Computed values

With DFT-r2SCAN, we obtain for Ca2LaSbO6 (R-3) an energy separation between the two highest valence bands of 0.06 eV.
Calculations on LaNi9Ge4 (I4/mcm) with DFT-r2SCAN yield an imaginary part of the interband dielectric function at 3 eV of 11 and an imaginary part of the interband dielectric function at 5 eV of 8.5.